At the r²SCAN level, interstitial N in Ni2B (I4/mcm) shows a binding energy for single-N insertion of -1.85 eV, a lattice volume expansion due to a single nitrogen interstitial of 10.3 Å³ and a net cell magnetic moment change ΔM for one added N atom of 0.00 μB.
At the the study of a defect in HSE06 (with r2SCAN's lattice and size correction) level, Sb_Ge in Ca₂Ge₇O₁₆ (P4̄b2, tetragonal) shows a defect acceptor ionization energy EA − EV calculated with HSE06 of 3.82 eV, a deepest defect level from the nearest band edge (HSE06) of 1.28 eV and an impurity donor depth below the bottom of the conduction band with the HSE06 hybrid functional of 1.28 eV.
According to r²SCAN, ZrPd5Te (P4/mmm) has a density of 9.95 g/cm^3, an energy relative to competing phases of 58 meV atom⁻¹, an E_coh per atom of 4.64 eV/atom and a DOS at EF of 0.45 per eV per atom.
At the r2SCAN0 level, Y₈MnAl₇O₂₄ (P1̄, triclinic) shows a volume per atom of 10 Å3/atom.
According to r²SCAN, MnPt₇N₁₆ (R3̄, rhombohedral) has a formation energy from the elements of 0.3 eV/atom.
According to r2SCAN+U, NaFeW₂O₈ (P2/c, monoclinic) has a density of 6.76 g/cm^3 and an energy relative to competing phases of -15 meV atom⁻¹.
At the the study of a defect (r2SCAN+rVV10, against HSE06's band edges, with one trapped carrier's self-interaction removed) level, As_Te in Te₇O₆F₃₀ (R3̄, rhombohedral) shows an energy of formation of the defect with the Fermi energy at the gap centre, in the growth limit that favours it of 1.63 eV.
At the r²SCAN level, Hᵢ in MnFe₁₄Si (Cmmm, orthorhombic) shows a binding energy for single-H insertion of -0.03 eV, a lattice volume expansion due to a single hydrogen interstitial of 2.2 Å³, a net cell magnetic moment change ΔM for one added H atom of -0.18 μB and a drop in the cell's total magnetization with one H atom added of 0.18 μB.